Relaxed structures from a DFT study of these cases:
- a layer of atomic O on the Al-terminated RuAl(100) surface; 9.8 O atoms/nm²
- subsurface interstitial O under the Al-terminated RuAl(100) surface
- inward diffusion of O at the Al-terminated RuAl(100) surface
- outward diffusion of O at the Al-terminated RuAl(100) surface
- the transition state for diffusion of O into the Al-terminated RuAl(100) surface

They can include metastable forms, forms that only their symmetry keeps from distorting, and reference structures, such as a clean host or a free molecule. Many lattices were held, and may come from another functional. Learned potentials proposed many of the starting structures, and made any amorphous part.

A slab (40 Al, 7 O and 32 Ru atoms), relaxed in rev-vdW-DF2 with the first 24 atoms held:
79
Lattice="8.4615 0 0 0 8.4615 0 0 0 25.5" pbc="T T F"
Al 0 0 5.5
Al 4.231 0 5.5
Al 2.115 2.115 5.5
Al 6.346 2.115 5.5
Al 0 4.231 5.5
Al 4.231 4.231 5.5
Al 2.115 6.346 5.5
Al 6.346 6.346 5.5
Ru 2.115 0 6.996
Ru 6.346 0 6.996
Ru 0 2.115 6.996
Ru 4.231 2.115 6.996
Ru 2.115 4.231 6.996
Ru 6.346 4.231 6.996
Ru 0 6.346 6.996
Ru 4.231 6.346 6.996
Al 0 0 8.492
Al 4.231 0 8.492
Al 2.115 2.115 8.492
Al 6.346 2.115 8.492
Al 0 4.231 8.492
Al 4.231 4.231 8.492
Al 2.115 6.346 8.492
Al 6.346 6.346 8.492
Ru 6.343 0.002 9.986
Ru 4.239 2.119 9.989
Ru 8.461 2.115 9.987
Ru 2.114 4.233 9.989
Ru 6.348 4.228 9.987
Ru -0.001 6.343 9.99
Ru 4.226 6.348 9.989
Ru 2.114 8.46 9.991
Al 4.214 0.012 11.474
Al 8.46 0.001 11.462
Al 2.127 2.108 11.46
Al 6.361 2.12 11.481
Al 4.238 4.244 11.467
Al 8.456 4.213 11.474
Al 6.329 6.337 11.461
Al 2.11 6.354 11.478
Ru 8.438 6.329 12.948
Ru 6.351 8.453 12.93
Ru 2.082 0.014 13.001
Ru 0.048 2.106 12.998
Ru 4.228 2.159 12.966
Ru 2.115 4.214 12.971
Ru 6.352 4.234 12.971
Ru 4.215 6.35 12.962
Al 4.261 0.064 14.327
Al 6.387 2.091 14.414
Al 2.042 6.258 14.4
Al 6.313 6.334 14.442
Al 8.392 8.428 14.449
Al 2.175 2.17 14.524
Al 0.054 4.239 14.481
Al 4.209 4.278 14.481
Ru 6.344 4.226 15.839
Ru 4.359 2.092 15.925
Ru 4.063 6.555 15.942
Ru 2.207 8.304 15.884
Ru 6.251 8.407 15.864
Ru 8.39 2.062 15.988
Ru 8.399 6.394 16.008
Ru 2.289 4.268 16.223
O 0.999 0.806 17.239
Al 0.002 4.222 17.198
Al 2.213 2.185 17.421
Al 6.254 6.47 17.529
Al 1.991 6.282 17.62
Al 4.521 3.934 17.673
Al 4.203 0.57 17.98
Al 6.878 1.347 18.124
O 5.196 2.206 18.199
O 5.808 8.173 18.222
O 5.564 5.124 18.425
O 2.742 1.186 18.93
Al 1.096 0.285 19.01
O 1.502 7.066 19.085
O 8.065 1.097 19.392

A slab (40 Al, 7 O and 32 Ru atoms), relaxed in rev-vdW-DF2 with the first 24 atoms held:
79
Lattice="8.4615 0 0 0 8.4615 0 0 0 25.5" pbc="T T F"
Al 0 0 5.5
Al 4.231 0 5.5
Al 2.115 2.115 5.5
Al 6.346 2.115 5.5
Al 0 4.231 5.5
Al 4.231 4.231 5.5
Al 2.115 6.346 5.5
Al 6.346 6.346 5.5
Ru 2.115 0 6.996
Ru 6.346 0 6.996
Ru 0 2.115 6.996
Ru 4.231 2.115 6.996
Ru 2.115 4.231 6.996
Ru 6.346 4.231 6.996
Ru 0 6.346 6.996
Ru 4.231 6.346 6.996
Al 0 0 8.492
Al 4.231 0 8.492
Al 2.115 2.115 8.492
Al 6.346 2.115 8.492
Al 0 4.231 8.492
Al 4.231 4.231 8.492
Al 2.115 6.346 8.492
Al 6.346 6.346 8.492
Ru 2.114 0.002 9.987
Ru 0.004 2.119 9.987
Ru 4.233 2.115 9.989
Ru 2.116 4.232 9.985
Ru 6.349 4.228 9.983
Ru 0 6.346 9.99
Ru 4.231 6.346 9.99
Ru 6.343 8.46 9.995
Al 8.451 0.006 11.469
Al 2.122 2.124 11.474
Al 6.365 2.116 11.468
Al 0.001 4.23 11.475
Al 4.233 4.231 11.463
Al 6.347 6.333 11.471
Al 2.119 6.351 11.466
Al 4.216 8.459 11.473
Ru 2.076 0.004 12.958
Ru 0.029 2.129 12.984
Ru 4.248 2.144 12.95
Ru 6.349 4.22 12.963
Ru 2.119 4.253 12.981
Ru 0.016 6.342 12.969
Ru 4.224 6.309 12.962
Ru 6.342 8.451 12.954
Al 4.166 8.455 14.292
Al 6.43 2.079 14.411
Al 6.4 6.325 14.386
Al 8.422 0.012 14.458
Al 2.145 2.178 14.458
Al 0.055 4.249 14.527
Al 4.188 4.207 14.535
Al 2.054 6.348 14.501
Ru 6.335 4.206 15.787
Ru 4.304 6.48 15.841
Ru 2.141 0.073 15.878
Ru 4.401 1.897 15.9
Ru 0.007 2.057 16.037
Ru 6.141 8.369 15.986
Ru 2.138 4.234 16.079
Ru 8.337 6.533 16.136
Al 8.432 4.297 17.296
Al 2.253 6.324 17.328
O 1.268 1.197 17.503
Al 2.707 2.361 17.638
Al 6.285 2.411 17.557
Al 6.134 5.929 17.576
O 6.722 4.185 18.162
Al 4.422 0.025 18.496
Al 7.184 8.254 18.619
O 2.858 7.322 18.714
O 5.976 1.157 18.806
O 5.725 7.13 18.867
Al 1.681 0.207 18.976
O 3.165 1.304 19.117
O 0.135 8.283 19.609

A slab (40 Al, 7 O and 32 Ru atoms), relaxed in rev-vdW-DF2 with the first 24 atoms held:
79
Lattice="8.4615 0 0 0 8.4615 0 0 0 25.5" pbc="T T F"
Al 0 0 5.5
Al 4.231 0 5.5
Al 2.115 2.115 5.5
Al 6.346 2.115 5.5
Al 0 4.231 5.5
Al 4.231 4.231 5.5
Al 2.115 6.346 5.5
Al 6.346 6.346 5.5
Ru 2.115 0 6.996
Ru 6.346 0 6.996
Ru 0 2.115 6.996
Ru 4.231 2.115 6.996
Ru 2.115 4.231 6.996
Ru 6.346 4.231 6.996
Ru 0 6.346 6.996
Ru 4.231 6.346 6.996
Al 0 0 8.492
Al 4.231 0 8.492
Al 2.115 2.115 8.492
Al 6.346 2.115 8.492
Al 0 4.231 8.492
Al 4.231 4.231 8.492
Al 2.115 6.346 8.492
Al 6.346 6.346 8.492
Ru 2.116 0.001 9.995
Ru 0.001 2.119 9.987
Ru 4.236 2.116 10.011
Ru 2.11 4.235 9.984
Ru 6.348 4.233 9.985
Ru 4.234 6.342 9.982
Ru 8.46 6.346 9.989
Ru 6.348 8.457 9.981
Al 8.453 0.005 11.464
Al 2.103 2.137 11.466
Al 6.365 2.109 11.464
Al 4.222 4.239 11.459
Al 8.453 4.24 11.479
Al 2.115 6.345 11.467
Al 6.351 6.34 11.478
Al 4.245 8.438 11.464
Ru 4.265 2.15 12.948
Ru 2.083 8.442 12.937
Ru 0.009 2.127 12.967
Ru 2.105 4.243 12.985
Ru 6.335 4.223 12.964
Ru 4.221 6.32 12.955
Ru 0.011 6.359 12.974
Ru 6.351 8.455 12.953
Al 8.386 0.017 14.447
Al 6.449 2.106 14.44
Al 4.38 8.222 14.445
Al 1.881 2.349 14.532
Al 4.201 4.28 14.469
Al 8.436 4.288 14.498
Al 2.129 6.284 14.484
Al 6.37 6.292 14.483
O 3.241 1.162 14.553
Ru 6.29 0.009 15.895
Ru 6.31 4.179 15.92
Ru 1.98 8.358 15.94
Ru 4.433 2.144 16.003
Ru 4.227 6.348 16.049
Ru 0.007 2.007 16.11
Ru 8.408 6.488 16.088
Ru 2.207 4.247 16.172
Al 8.437 4.268 17.193
Al 2.249 2.192 17.384
Al 2.036 6.271 17.539
Al 3.99 0.084 17.578
Al 4.301 4.231 17.617
Al 6.32 6.596 17.58
Al 6.636 1.537 17.9
O 5.309 2.762 17.974
O 5.728 8.388 18.206
O 4.935 5.738 18.317
Al 1.036 0.061 18.464
O 2.669 0.968 18.664
O 8.214 1.256 18.657
O 1.385 6.915 19.037

A slab (40 Al, 7 O and 32 Ru atoms), relaxed in rev-vdW-DF2 with the first 24 atoms held:
79
Lattice="8.4615 0 0 0 8.4615 0 0 0 25.5" pbc="T T F"
Al 0 0 5.5
Al 4.231 0 5.5
Al 2.115 2.115 5.5
Al 6.346 2.115 5.5
Al 0 4.231 5.5
Al 4.231 4.231 5.5
Al 2.115 6.346 5.5
Al 6.346 6.346 5.5
Ru 2.115 0 6.996
Ru 6.346 0 6.996
Ru 0 2.115 6.996
Ru 4.231 2.115 6.996
Ru 2.115 4.231 6.996
Ru 6.346 4.231 6.996
Ru 0 6.346 6.996
Ru 4.231 6.346 6.996
Al 0 0 8.492
Al 4.231 0 8.492
Al 2.115 2.115 8.492
Al 6.346 2.115 8.492
Al 0 4.231 8.492
Al 4.231 4.231 8.492
Al 2.115 6.346 8.492
Al 6.346 6.346 8.492
Ru 2.115 -0.001 9.992
Ru 6.345 0.003 9.987
Ru 0.005 2.111 9.991
Ru 4.238 2.118 9.993
Ru 2.117 4.233 9.988
Ru 6.34 4.228 9.986
Ru 0 6.349 9.985
Ru 4.227 6.348 9.99
Al 4.218 0.021 11.465
Al 2.156 2.115 11.46
Al 6.354 2.116 11.471
Al 4.225 4.231 11.475
Al 8.449 4.242 11.456
Al 6.348 6.338 11.463
Al 2.101 6.352 11.477
Al 8.459 8.448 11.473
Ru 0.073 2.12 12.929
Ru 4.209 6.378 12.94
Ru 6.329 8.441 12.937
Ru 2.104 0.013 12.996
Ru 4.253 2.128 13.031
Ru 2.081 4.228 12.97
Ru 6.358 4.244 12.959
Ru 8.453 6.334 12.981
Al 6.562 2.086 14.323
Al 4.161 4.377 14.363
Al 4.185 8.399 14.442
Al 8.38 8.44 14.444
Al 2.098 2.142 14.488
Al 0.031 4.217 14.497
Al 2.093 6.276 14.488
Al 6.307 6.328 14.469
Ru 4.574 2.333 15.692
Ru 6.241 0.061 15.838
Ru 6.264 4.149 15.876
Ru 1.962 8.345 15.935
Ru 4.191 6.338 16.01
Ru 8.322 6.43 16.05
Ru 0.031 1.971 16.077
Ru 2.258 4.144 16.173
O 3.455 1.182 16.843
Al 8.426 4.195 17.164
Al 1.947 6.199 17.463
Al 6.25 6.671 17.549
Al 2.14 2.153 17.616
Al 4.349 4.222 17.716
Al 6.56 1.564 18.015
Al 3.792 8.298 17.954
O 5.593 8.419 18.184
O 5.387 2.882 18.262
O 4.835 5.856 18.312
Al 0.851 8.435 18.685
O 2.427 0.834 18.939
O 8.004 1.087 18.911
O 1.294 6.778 18.993

A slab (40 Al, 7 O and 32 Ru atoms), relaxed in rev-vdW-DF2 with the first 24 atoms held:
79
Lattice="8.4615 0 0 0 8.4615 0 0 0 25.5" pbc="T T F"
Al 0 0 5.5
Al 4.231 0 5.5
Al 2.115 2.115 5.5
Al 6.346 2.115 5.5
Al 0 4.231 5.5
Al 4.231 4.231 5.5
Al 2.115 6.346 5.5
Al 6.346 6.346 5.5
Ru 2.115 0 6.996
Ru 6.346 0 6.996
Ru 0 2.115 6.996
Ru 4.231 2.115 6.996
Ru 2.115 4.231 6.996
Ru 6.346 4.231 6.996
Ru 0 6.346 6.996
Ru 4.231 6.346 6.996
Al 0 0 8.492
Al 4.231 0 8.492
Al 2.115 2.115 8.492
Al 6.346 2.115 8.492
Al 0 4.231 8.492
Al 4.231 4.231 8.492
Al 2.115 6.346 8.492
Al 6.346 6.346 8.492
Ru 2.111 0 9.996
Ru 6.344 0.003 9.989
Ru 0.001 2.115 9.993
Ru 4.234 2.113 9.988
Ru 2.117 4.23 9.986
Ru 6.347 4.231 9.992
Ru 0.003 6.349 9.989
Ru 4.231 6.345 9.991
Al 8.451 0.006 11.476
Al 2.119 2.116 11.47
Al 6.351 2.124 11.476
Al 0.002 4.236 11.47
Al 4.234 4.224 11.476
Al 2.122 6.343 11.472
Al 6.353 6.349 11.469
Al 4.221 8.457 11.473
Ru 0.026 2.134 12.978
Ru 4.218 2.107 12.96
Ru 2.108 4.233 12.98
Ru 6.367 4.253 12.981
Ru 4.234 6.336 12.964
Ru 0.018 6.353 12.978
Ru 2.092 8.452 12.969
Ru 6.337 8.46 12.957
Al 6.363 2.137 14.361
Al 4.219 4.225 14.443
Al 4.188 8.409 14.409
Al 8.408 0.012 14.461
Al 2.13 2.135 14.457
Al 0.032 4.278 14.507
Al 2.136 6.301 14.472
Al 6.375 6.351 14.451
Ru 6.24 0.048 15.84
Ru 4.326 2.052 15.843
Ru 8.418 2.081 15.917
Ru 6.312 4.225 15.919
Ru 2.097 8.419 15.885
Ru 4.273 6.321 15.955
Ru 2.206 4.23 16.121
Ru 8.423 6.467 16.053
Al 2.055 2.121 17.223
Al 0.09 4.394 17.313
Al 2.153 6.318 17.434
Al 6.426 6.652 17.541
O 7.36 3.098 17.59
Al 4.282 3.858 17.566
Al 4.036 0.446 17.771
O 5.288 5.303 17.858
Al 6.679 1.446 18.095
O 4.922 2.184 18.181
O 5.672 8.217 18.205
O 2.478 1.046 18.642
Al 0.985 8.451 18.698
O 1.657 6.883 19.017
O 8.014 0.846 19.072
